LDA run on trigonal ordered Ga0.5Al0.5As0.25Sb0.75 (space group No. 156), -1% biaxial strain in the (11-20) plane finished: electronic density of states near the Fermi level (within about 0.2 eV) = 0.032 states/eV per atom, strain-induced change in total energy = 2.033 meV/atom, mean biaxial stress (tension positive) = -1.240 GPa
rVV10 run on GeBi2Te4 (space group R-3m), -1.5% uniaxial strain along [0001] finished: strain-induced change in total energy = 0.812 meV/atom, uniaxial tensile stress (negative in compression) = -0.515 GPa